Computed values

| formula | space group | case | method | remark | electron effective mass [electron masses] |
|---|---|---|---|---|---|
| BaCaMgMoO6 | F-43m | - | TASK | - | 1.18 |
| NbO₁₀Ta₂V | P4̄m2, tetragonal | - | TPSS | doubtful | 0.70 |
| ordered Hf₀.₇₅Zr₀.₂₅O₂ | Pm, monoclinic | - | DFT (PBEsol) | - | 0.87 |
| ordered Sn₀.₇₅Si₀.₂₅O₂ | P4̄m2, tetragonal | - | PBEsol+D3(BJ) | - | 0.34 |
| N₂OTi₂ | Cmc2₁, orthorhombic | - | r2SCAN meta-GGA | - | 0.92 |
| BaLaO₆SrTa | Cm, monoclinic | - | DFT-LDA | - | 0.84 |
| Ag₂MgS₄Si | I4̄2m, tetragonal | - | r²SCAN+D4 | - | 0.25 |
| AgHS | Aem2, orthorhombic | freestanding sheet, 2 layers | rVV10 | - | 0.62 |